Computed values

We ran HISS on an O vacancy near the monoclinic-HfO2(001)/amorphous-SiO2 interface (interface 2, depth 6.2 Å into a-SiO2, 2 silicon neighbors) (remark: one site in one model; a metastable level in HSE06; includes a wider rearrangement of the stack; not converged with the cell's size; the same calculation in HSE06 missed its lab check) and found that its CTL (+2/+1) relative to the m-HfO2 VBM is 3.89 eV.